Computed values

## (2×1) Si(100) with one chlorine atom chemisorbed on each atom of the surface dimers, etch step (*Si)2(*SiCl)Si• + SF6(g) → (*Si)2(*SiCl)SiF + SF5(g) (the dangling bond taking F from SF6), 1.18 nm² cell
transition-state theory on r2SCAN+rVV10 results
remark: this method missed its lab check on barriers; semilocal DFT tends to lower or remove radicals' barriers
log10 of the rate of crossing the barrier in s⁻¹ (from the gas at 1 Torr, per free site, 25 °C): 1.2
log10 of the rate of crossing the barrier in s⁻¹ (from the gas at 1 Torr, per free site, 250 °C): 2.2
log10 of the rate of crossing the barrier in s⁻¹ (from the gas at 1 Torr, per free site, 600 °C): 3.0
log10 of the rate constant of crossing the barrier in s⁻¹ (from the adsorbed state, 25 °C): 8.3
log10 of the rate constant of crossing the barrier in s⁻¹ (from the adsorbed state, 250 °C): 10.5

## Si(110) surface with all other surface sites capped by H, reaction Ge2H6(g) → GeH3* + GeH3* (dissociative adsorption; GeH3 goes to the Si atom and GeH3 to the Ge atom) at two bonded surface atoms (bare Si and bare Ge), 1.25 nm² cell
transition-state theory on rev-vdW-DF2//r2SCAN+rVV10 results
remark: r2SCAN+rVV10 missed its lab check on barriers
log10 of the rate of crossing the barrier in s⁻¹ (from the gas at 1 Torr, per free site, 400 °C): 1.0
log10 of the rate of crossing the barrier in s⁻¹ (from the gas at 1 Torr, per free site, 600 °C): 1.1
log10 of the rate of crossing the barrier in s⁻¹ (from the gas at 1 Torr, per free site, 800 °C): 1.3
log10 of the rate of crossing the barrier in s⁻¹ (from the gas at 1 Torr, per free site, 1000 °C): 1.4
log10 of the rate constant of crossing the barrier in s⁻¹ (from the adsorbed state, 400 °C): 9.0
log10 of the rate constant of crossing the barrier in s⁻¹ (from the adsorbed state, 600 °C): 9.8

## α-cristobalite SiO₂(101) with a single-silanol density of 4.9 nm⁻², reaction O-AlBr2* + H → O-AlBr* + HBr (ligand's removal by a hydrogen atom; following O-H* + AlBr3 → O-AlBr2* + HBr; the grafted Al is bonded to one O and one OH of the surface), 1.63 nm² cell
transition-state theory on RPBE//r2SCAN+rVV10 results
remark: not checked against measurements; the products lie above the transition state
log10 of the rate of crossing the barrier in s⁻¹ (from the gas at 1 Torr, per free site, 100 °C): -2.6
log10 of the rate of crossing the barrier in s⁻¹ (from the gas at 1 Torr, per free site, 200 °C): -1.0
log10 of the rate of crossing the barrier in s⁻¹ (from the gas at 1 Torr, per free site, 300 °C): 0.0
log10 of the rate of crossing the barrier in s⁻¹ (from the gas at 1 Torr, per free site, 400 °C): 0.7

## a-Si₃N₄ surface at coverages of 4.3 nm⁻² for NH₂ and 4.3 nm⁻² for NH, etch step (*N)2SiF2 + HF(g) → (*N)SiF3 + *NH (HF breaking the Si-N back bond, with a neighbouring group of the surface as the proton's relay; once the site has reacted with 1 HF), at the Si that starts bonded to F at 1.59, F at 1.61, N at 1.73 and N at 1.75 Å, whose 1.73 Å bond breaks, 1.16 nm² cell
transition-state theory on RPBE//r2SCAN+rVV10 results
remark: r2SCAN+rVV10 missed its lab check on barriers; its edge-sharing tetrahedra may be unusually reactive; one patch of a glass that a learned potential made; one site of one small amorphous model; the surface is metastable, as it has a lower form
log10 of the rate of crossing the barrier in s⁻¹ (from the gas at 1 Torr, per free site, 25 °C): -29.1
log10 of the rate of crossing the barrier in s⁻¹ (from the gas at 1 Torr, per free site, 250 °C): -15.8
log10 of the rate of crossing the barrier in s⁻¹ (from the gas at 1 Torr, per free site, 600 °C): -8.6
log10 of the rate constant of crossing the barrier in s⁻¹ (from the adsorbed state, 25 °C): -25.0
log10 of the rate constant of crossing the barrier in s⁻¹ (from the adsorbed state, 250 °C): -9.2
log10 of the rate constant of crossing the barrier in s⁻¹ (from the adsorbed state, 600 °C): -0.8

## (111) surface of germanium with every outermost atom terminated by a single chlorine atom, etch step (*Ge)3GeCl + H2O(g) → (*Ge)2GeCl(OH) + *GeH (H2O breaking the Ge-Ge back bond), 1.25 nm² cell
transition-state theory on HSE06-D3(BJ)//r2SCAN+rVV10 results
remark: r2SCAN+rVV10 missed its lab check on barriers
log10 of the rate of crossing the barrier in s⁻¹ (from the gas at 1 Torr, per free site, 25 °C): -35.6
log10 of the rate of crossing the barrier in s⁻¹ (from the gas at 1 Torr, per free site, 250 °C): -19.5
log10 of the rate of crossing the barrier in s⁻¹ (from the gas at 1 Torr, per free site, 600 °C): -10.8
log10 of the rate constant of crossing the barrier in s⁻¹ (from the adsorbed state, 25 °C): -29.4

## InF₃(01-12) slab, ligand transfer F* + SiCl4 → Cl* + SiFCl3, which hands Cl to a top In atom (originally bonded to 6 F), 1.17 nm² cell
transition-state theory on ωB97M-V//r2SCAN+rVV10 results
remark: r2SCAN+rVV10 missed its lab check on barriers
log10 of the rate of crossing the barrier in s⁻¹ (from the gas at 1 Torr, per free site, 150 °C): 1.9
log10 of the rate of crossing the barrier in s⁻¹ (from the gas at 1 Torr, per free site, 250 °C): 1.8
log10 of the rate of crossing the barrier in s⁻¹ (from the gas at 1 Torr, per free site, 350 °C): 1.8
log10 of the rate constant of crossing the barrier in s⁻¹ (from the adsorbed state, 150 °C): 8.2
log10 of the rate constant of crossing the barrier in s⁻¹ (from the adsorbed state, 250 °C): 8.9
log10 of the rate constant of crossing the barrier in s⁻¹ (from the adsorbed state, 350 °C): 9.5

## stepped 4H-SiC(0001) surface with bilayer steps, H-terminated except at the reaction site, reaction GeH4(g) → GeH3* + H* (dissociative adsorption; GeH3 goes to the C atom and H to the Si atom) at an atom of a step's edge and a top atom bonded to it (bare C and bare Si), 2.62 nm² cell
transition-state theory on rev-vdW-DF2//r2SCAN+rVV10 results
remark: r2SCAN+rVV10 missed its lab check on barriers
log10 of the rate of crossing the barrier in s⁻¹ (from the gas at 1 Torr, per free site, 1100 °C): 2.8
log10 of the rate of crossing the barrier in s⁻¹ (from the gas at 1 Torr, per free site, 1350 °C): 2.9
log10 of the rate of crossing the barrier in s⁻¹ (from the gas at 1 Torr, per free site, 1600 °C): 2.9
log10 of the rate constant of crossing the barrier in s⁻¹ (from the adsorbed state, 1100 °C): 10.7

## pristine AlN(10-10), etch step CHF3(g) → CF2 (near the surface, with no covalent bond to it) + F (on 1 Al) + H (on 1 N) (CHF3 breaking its C-F bond), 0.93 nm² cell
transition-state theory on HSE06-D3(BJ)//r2SCAN+rVV10 results
remark: not checked against measurements
log10 of the rate of crossing the barrier in s⁻¹ (from the gas at 1 Torr, per free site, 250 °C): 4.7
log10 of the rate of crossing the barrier in s⁻¹ (from the gas at 1 Torr, per free site, 600 °C): 3.9
log10 of the rate constant of crossing the barrier in s⁻¹ (from the adsorbed state, 25 °C): 7.4
log10 of the rate constant of crossing the barrier in s⁻¹ (from the adsorbed state, 250 °C): 9.9
log10 of the rate constant of crossing the barrier in s⁻¹ (from the adsorbed state, 600 °C): 11.3

## clean (11-20) surface of GaN, reaction GeH4(g) → GeH3* + H* (dissociative adsorption; GeH3 goes to the Ga atom and H to the N atom) at two bonded surface atoms (bare Ga and bare N), 1.14 nm² cell
transition-state theory on rev-vdW-DF2//r2SCAN+rVV10 results
remark: r2SCAN+rVV10 missed its lab check on barriers
log10 of the rate of crossing the barrier in s⁻¹ (from the gas at 1 Torr, per free site, 700 °C): 1.9
log10 of the rate of crossing the barrier in s⁻¹ (from the gas at 1 Torr, per free site, 900 °C): 2.2
log10 of the rate of crossing the barrier in s⁻¹ (from the gas at 1 Torr, per free site, 1100 °C): 2.4
log10 of the rate constant of crossing the barrier in s⁻¹ (from the adsorbed state, 700 °C): 9.6
log10 of the rate constant of crossing the barrier in s⁻¹ (from the adsorbed state, 900 °C): 10.1
log10 of the rate constant of crossing the barrier in s⁻¹ (from the adsorbed state, 1100 °C): 10.5

## HfF₄(100) slab, ligand transfer F* + BCl3 → Cl* + BFCl2, which hands Cl to a top Hf atom (originally bonded to 6 F), 1.52 nm² cell
transition-state theory on rev-vdW-DF2//r2SCAN+rVV10 results
remark: r2SCAN+rVV10 missed its lab check on barriers
log10 of the rate of crossing the barrier in s⁻¹ (from the gas at 1 Torr, per free site, 150 °C): 1.6
log10 of the rate of crossing the barrier in s⁻¹ (from the gas at 1 Torr, per free site, 250 °C): 1.5
log10 of the rate of crossing the barrier in s⁻¹ (from the gas at 1 Torr, per free site, 350 °C): 1.4
log10 of the rate constant of crossing the barrier in s⁻¹ (from the adsorbed state, 150 °C): 9.2
log10 of the rate constant of crossing the barrier in s⁻¹ (from the adsorbed state, 250 °C): 9.8
log10 of the rate constant of crossing the barrier in s⁻¹ (from the adsorbed state, 350 °C): 10.2

## Si(001)-(2×1) with spectator H adatoms and a single Ga atom buried directly below the reaction site, reaction Ge2H6(g) → GeH3* + GeH3* (dissociative adsorption) at the two atoms of one dimer (bare Si and bare Si), 2.36 nm² cell
transition-state theory on r2SCAN+rVV10 results
remark: this method missed its lab check on barriers
log10 of the rate of crossing the barrier in s⁻¹ (from the gas at 1 Torr, per free site, 400 °C): 1.3
log10 of the rate of crossing the barrier in s⁻¹ (from the gas at 1 Torr, per free site, 600 °C): 1.5
log10 of the rate of crossing the barrier in s⁻¹ (from the gas at 1 Torr, per free site, 800 °C): 1.7
log10 of the rate of crossing the barrier in s⁻¹ (from the gas at 1 Torr, per free site, 1000 °C): 1.9
log10 of the rate constant of crossing the barrier in s⁻¹ (from the adsorbed state, 400 °C): 9.2
log10 of the rate constant of crossing the barrier in s⁻¹ (from the adsorbed state, 600 °C): 10.0

## Ru(0001) with an ordered (2×2) adlayer of hcp-site O at θ = 1/4, reaction H2O → OH* + H* (dissociative adsorption), 1.01 nm² cell
transition-state theory on r2SCAN+rVV10 results
remark: this method missed its lab check on barriers
log10 of the rate of crossing the barrier in s⁻¹ (from the gas at 1 Torr, per free site, 300 °C): 4.7
log10 of the rate of crossing the barrier in s⁻¹ (from the gas at 1 Torr, per free site, 400 °C): 4.4
log10 of the rate constant of crossing the barrier in s⁻¹ (from the adsorbed state, 100 °C): 3.6
log10 of the rate constant of crossing the barrier in s⁻¹ (from the adsorbed state, 200 °C): 5.5
log10 of the rate constant of crossing the barrier in s⁻¹ (from the adsorbed state, 300 °C): 6.8
log10 of the rate constant of crossing the barrier in s⁻¹ (from the adsorbed state, 400 °C): 7.7

## bare monoclinic ZrO2(-111), etch step CH3Cl(g) → CH3 (on 1 O) + Cl (on 1 Zr) (CH3Cl breaking its C-Cl bond), 1.33 nm² cell
transition-state theory on r2SCAN+rVV10 results
remark: not checked against measurements
log10 of the rate of crossing the barrier in s⁻¹ (from the gas at 1 Torr, per free site, 250 °C): -4.9
log10 of the rate of crossing the barrier in s⁻¹ (from the gas at 1 Torr, per free site, 600 °C): -2.0
log10 of the rate constant of crossing the barrier in s⁻¹ (from the adsorbed state, 25 °C): -10.9
log10 of the rate constant of crossing the barrier in s⁻¹ (from the adsorbed state, 250 °C): -0.8
log10 of the rate constant of crossing the barrier in s⁻¹ (from the adsorbed state, 600 °C): 4.7

## β-ZrF₄ (100) surface, ligand transfer F* + SiCl2(CH3)2 → Cl* + SiFCl(CH3)2, which hands Cl to a top Zr atom (originally bonded to 6 F), 1.54 nm² cell
transition-state theory on ωB97M-V//r2SCAN+rVV10 results
remark: r2SCAN+rVV10 missed its lab check on barriers
log10 of the rate of crossing the barrier in s⁻¹ (from the gas at 1 Torr, per free site, 150 °C): -2.9
log10 of the rate of crossing the barrier in s⁻¹ (from the gas at 1 Torr, per free site, 250 °C): -2.4
log10 of the rate of crossing the barrier in s⁻¹ (from the gas at 1 Torr, per free site, 350 °C): -2.0
log10 of the rate constant of crossing the barrier in s⁻¹ (from the adsorbed state, 150 °C): -0.6
log10 of the rate constant of crossing the barrier in s⁻¹ (from the adsorbed state, 250 °C): 1.8
log10 of the rate constant of crossing the barrier in s⁻¹ (from the adsorbed state, 350 °C): 3.4

## adsorbate-free Si(001)-(2×1), reaction Si2H6(g) → Si2H5* + H* (dissociative adsorption; Si2H5 goes to the P atom and H to the Si atom) at the two atoms of one dimer (bare Si and bare P), 2.36 nm² cell
transition-state theory on rev-vdW-DF2//r2SCAN+rVV10 results
remark: r2SCAN+rVV10 missed its lab check on barriers
log10 of the rate of crossing the barrier in s⁻¹ (from the gas at 1 Torr, per free site, 400 °C): 1.5
log10 of the rate of crossing the barrier in s⁻¹ (from the gas at 1 Torr, per free site, 600 °C): 1.6
log10 of the rate of crossing the barrier in s⁻¹ (from the gas at 1 Torr, per free site, 800 °C): 1.7
log10 of the rate of crossing the barrier in s⁻¹ (from the gas at 1 Torr, per free site, 1000 °C): 1.8
log10 of the rate constant of crossing the barrier in s⁻¹ (from the adsorbed state, 400 °C): 8.3
log10 of the rate constant of crossing the barrier in s⁻¹ (from the adsorbed state, 600 °C): 9.1

## clean IrO₂(110) surface, etch step CF4(g) → CF3 (on 1 Ir and 1 O) + F (on 1 Ir) (CF4 breaking its C-F bond), 1.20 nm² cell
transition-state theory on RPBE//r2SCAN+rVV10 results
remark: not checked against measurements; a structure isn't fully relaxed
log10 of the rate of crossing the barrier in s⁻¹ (from the gas at 1 Torr, per free site, 25 °C): -27.7
log10 of the rate of crossing the barrier in s⁻¹ (from the gas at 1 Torr, per free site, 250 °C): -14.9
log10 of the rate of crossing the barrier in s⁻¹ (from the gas at 1 Torr, per free site, 600 °C): -7.9